Computed values

## WSe2/Sb2Te3 bilayer
HSE06 with r2SCAN's spin-orbit shift results
computed lower sheet's gap: 0.718 eV
computed upper sheet's gap: 1.72 eV

## PtSeS/In2Se3-tet bilayer
HSE06 with r2SCAN's spin-orbit shift results
computed lower sheet's gap: 1.50 eV
computed upper sheet's gap: 2.11 eV

## PbBi2Te4 on Bi2Se3
HSE06 with r2SCAN's spin-orbit shift results
computed lower sheet's gap: 0.915 eV

## CdPSe3/WTeSe bilayer
HSE06 with r2SCAN's spin-orbit shift results
computed lower sheet's gap: 1.49 eV
computed upper sheet's gap: 2.37 eV